Task: estimate the ωB97X-D3(BJ) result for gaseous RuF (name: ruthenium monofluoride).
Answer: Hirshfeld charge on the Ru atom 0.38 e, Hirshfeld charge on the F atom -0.38 e, Hirshfeld spin population on the Ru atom 2.89 and Hirshfeld spin population on the F atom 0.11

Q: What does ωB97X-D3(BJ) give for gaseous RuCl2(CO)⁺ (quartet, cation of: carbonyldichlororuthenium) (remark: a ground state's spin is unsure)?
A: The Hirshfeld charge on the Ru atom is 0.74 e, the Hirshfeld charge on each Cl atom is 0.00 e, the Hirshfeld charge on the carbonyl ligand is 0.25 e, the Hirshfeld spin population on the Ru atom is 2.19, the Hirshfeld spin population on each Cl atom is 0.39 and the Hirshfeld spin population on the carbonyl ligand is 0.03.

Q: What does ωB97X-D3(BJ) give for gaseous RuO2Cl2⁺ (doublet, cation of: dichlorodioxoruthenium)?
A: The Hirshfeld charge on the Ru atom is 0.98 e, the Hirshfeld charge on each O atom is -0.09 e, the Hirshfeld charge on each Cl atom is 0.10 e, the Hirshfeld spin population on the Ru atom is 0.51, the Hirshfeld spin population on each O atom is 0.09 and the Hirshfeld spin population on each Cl atom is 0.16.

Task: estimate the ωB97X-D3(BJ) result for gaseous RuH4 (name: ruthenium tetrahydride).
Answer: Hirshfeld charge on the Ru atom 0.28 e, least positive Hirshfeld charge on one H atom -0.09 e and most positive Hirshfeld charge on one H atom -0.02 e

Q: What does ωB97X-D3(BJ) give for gaseous RuFCl (name: chlorofluororuthenium)?
A: The Hirshfeld charge on the Ru atom is 0.61 e, the Hirshfeld charge on the F atom is -0.33 e, the Hirshfeld charge on the Cl atom is -0.28 e, the Hirshfeld spin population on the Ru atom is 3.53, the Hirshfeld spin population on the F atom is 0.22 and the Hirshfeld spin population on the Cl atom is 0.25.

Q: What does ωB97X-D3(BJ) give for gaseous Ru(allyl)I(CO)3⁻ (doublet, rearranged, anion of: (allyl)tricarbonyliodoruthenium)?
A: The Hirshfeld charge on the Ru atom is 0.23 e, the Hirshfeld charge on the I atom is -0.40 e, the Hirshfeld spin population on the Ru atom is 0.56 and the Hirshfeld spin population on the I atom is 0.07.

Q: What does ωB97X-D3(BJ) give for gaseous Ru(CO)3(NH3)⁻ (doublet, anion of: amminetricarbonylruthenium)?
A: The Hirshfeld charge on the Ru atom is -0.01 e, the least positive Hirshfeld charge on one carbonyl ligand is -0.39 e, the most positive Hirshfeld charge on one carbonyl ligand is -0.35 e, the Hirshfeld charge on the ammine ligand is 0.15 e, the Hirshfeld spin population on the Ru atom is 0.46 and the lowest Hirshfeld spin population on one carbonyl ligand is 0.12.

Task: estimate the ωB97X-D3(BJ) result for gaseous Ru(allyl)Cl(CO)3⁺ (doublet, cation of: (allyl)tricarbonylchlororuthenium).
Answer: Hirshfeld charge on the Ru atom 0.40 e, Hirshfeld charge on the allyl ligand 0.27 e, Hirshfeld charge on the Cl atom -0.14 e, least positive Hirshfeld charge on one carbonyl ligand 0.15 e, most positive Hirshfeld charge on one carbonyl ligand 0.16 e and Hirshfeld spin population on the Ru atom 0.55

Task: estimate the ωB97X-D3(BJ) result for gaseous Ru(allyl)(CO)⁺ (singlet, cation of: (allyl)(carbonyl)ruthenium).
Answer: Hirshfeld charge on the Ru atom 0.65 e, Hirshfeld charge on the allyl ligand 0.26 e and Hirshfeld charge on the carbonyl ligand 0.09 e

Q: What does ωB97X-D3(BJ) give for gaseous RuF(NH2)⁻ (quartet, anion of: amidofluororuthenium)?
A: The Hirshfeld charge on the Ru atom is -0.12 e, the Hirshfeld charge on the F atom is -0.47 e, the Hirshfeld charge on the amido ligand is -0.41 e, the Hirshfeld spin population on the Ru atom is 2.75, the Hirshfeld spin population on the F atom is 0.11 and the Hirshfeld spin population on the amido ligand is 0.14.

Task: estimate the ωB97X-D3(BJ) result for gaseous RuFCl2 (name: dichlorofluororuthenium).
Answer: Hirshfeld charge on the Ru atom 0.60 e, Hirshfeld charge on the F atom -0.27 e, least positive Hirshfeld charge on one Cl atom -0.20 e, most positive Hirshfeld charge on one Cl atom -0.14 e, Hirshfeld spin population on the Ru atom 2.39 and Hirshfeld spin population on the F atom 0.19

Task: estimate the ωB97X-D3(BJ) result for gaseous Ru(CO)2⁺ (doublet, cation of: dicarbonylruthenium).
Answer: Hirshfeld charge on the Ru atom 0.72 e, Hirshfeld charge on each carbonyl ligand 0.14 e, Hirshfeld spin population on the Ru atom 0.99 and Hirshfeld spin population on each carbonyl ligand 0.01

Q: What does ωB97X-D3(BJ) give for gaseous RuCp⁻ (quintet, anion of: (cyclopentadienyl)ruthenium) (remark: a ground state's spin is unsure)?
A: The Hirshfeld charge on the Ru atom is -0.36 e, the Hirshfeld charge on the cyclopentadienyl ligand is -0.64 e, the Hirshfeld spin population on the Ru atom is 3.64 and the Hirshfeld spin population on the cyclopentadienyl ligand is 0.36.

Q: What does ωB97X-D3(BJ) give for gaseous RuI(CO)4⁺ (singlet, cation of: tetracarbonyliodoruthenium)?
A: The Hirshfeld charge on the Ru atom is 0.39 e, the Hirshfeld charge on the I atom is 0.02 e, the least positive Hirshfeld charge on one carbonyl ligand is 0.14 e and the most positive Hirshfeld charge on one carbonyl ligand is 0.16 e.

Q: What does ωB97X-D3(BJ) give for gaseous Ru(acac)⁺ (triplet, cation of: (acetylacetonato)ruthenium)?
A: The Hirshfeld charge on the Ru atom is 0.81 e, the Hirshfeld charge on the acetylacetonato ligand is 0.18 e, the Hirshfeld spin population on the Ru atom is 1.92 and the Hirshfeld spin population on the acetylacetonato ligand is 0.08.

Task: estimate the ωB97X-D3(BJ) result for gaseous RuO3F2 (name: difluorotrioxoruthenium).
Answer: Hirshfeld charge on the Ru atom 1.04 e, least positive Hirshfeld charge on one O atom -0.16 e, most positive Hirshfeld charge on one O atom -0.15 e and Hirshfeld charge on each F atom -0.28 e

Q: What does ωB97X-D3(BJ) give for gaseous Ru(O2CH)3⁺ (triplet, cation of: tris(formato)ruthenium)?
A: The Hirshfeld charge on the Ru atom is 0.89 e, the Hirshfeld charge on each formato ligand is 0.04 e, the Hirshfeld spin population on the Ru atom is 1.62, the lowest Hirshfeld spin population on one formato ligand is 0.11 and the highest Hirshfeld spin population on one formato ligand is 0.13.

Task: estimate the ωB97X-D3(BJ) result for gaseous RuEt(CO)2⁻ (singlet, anion of: dicarbonyl(ethyl)ruthenium).
Answer: Hirshfeld charge on the Ru atom 0.01 e, Hirshfeld charge on the ethyl ligand -0.33 e, least positive Hirshfeld charge on one carbonyl ligand -0.36 e and most positive Hirshfeld charge on one carbonyl ligand -0.31 e

Task: estimate the ωB97X-D3(BJ) result for gaseous RuI2(CO) (name: carbonyldiiodoruthenium).
Answer: Hirshfeld charge on the Ru atom 0.39 e, Hirshfeld charge on each I atom -0.19 e, Hirshfeld charge on the carbonyl ligand -0.02 e, Hirshfeld spin population on the Ru atom 1.72, Hirshfeld spin population on each I atom 0.15 and Hirshfeld spin population on the carbonyl ligand -0.03

Task: estimate the ωB97X-D3(BJ) result for gaseous Ru(cod)⁻ (doublet, anion of: (1,5-cyclooctadiene)ruthenium) (remark: more diffuse functions might bind the anion more).
Answer: Hirshfeld charge on the Ru atom -0.28 e, Hirshfeld charge on the 1,5-cyclooctadiene ligand -0.71 e, Hirshfeld spin population on the Ru atom 0.86 and Hirshfeld spin population on the 1,5-cyclooctadiene ligand 0.14

Task: estimate the ωB97X-D3(BJ) result for gaseous RuCp(CO)⁻ (triplet, anion of: carbonyl(cyclopentadienyl)ruthenium).
Answer: Hirshfeld charge on the Ru atom -0.01 e, Hirshfeld charge on the cyclopentadienyl ligand -0.56 e, Hirshfeld charge on the carbonyl ligand -0.44 e, Hirshfeld spin population on the Ru atom 1.61, Hirshfeld spin population on the cyclopentadienyl ligand 0.21 and Hirshfeld spin population on the carbonyl ligand 0.18

Task: estimate the ωB97X-D3(BJ) result for gaseous RuCp2 (name: bis(cyclopentadienyl)ruthenium).
Answer: Hirshfeld charge on the Ru atom 0.30 e and Hirshfeld charge on each cyclopentadienyl ligand -0.15 e

Q: What does ωB97X-D3(BJ) give for gaseous RuO2H2⁻ (doublet, anion of: dihydridodioxoruthenium)?
A: The Hirshfeld charge on the Ru atom is 0.31 e, the Hirshfeld charge on each O atom is -0.52 e, the Hirshfeld charge on each H atom is -0.14 e, the Hirshfeld spin population on the Ru atom is 0.55, the Hirshfeld spin population on each O atom is 0.24 and the Hirshfeld spin population on each H atom is -0.01.

Q: What does ωB97X-D3(BJ) give for gaseous RuBr(CO)3⁻ (singlet, anion of: bromotricarbonylruthenium)?
A: The Hirshfeld charge on the Ru atom is 0.08 e, the Hirshfeld charge on the Br atom is -0.45 e, the least positive Hirshfeld charge on one carbonyl ligand is -0.23 e and the most positive Hirshfeld charge on one carbonyl ligand is -0.20 e.